r²SCAN predicts that TaZrC2 [R-3m] has a DOS within ~0.2 eV of E<sub>F</sub> of 0.226 states/eV per atom.
r²SCAN gives Mg<sub>2</sub>CdPb [F-43m] a formation energy per atom of 0.05 eV/atom.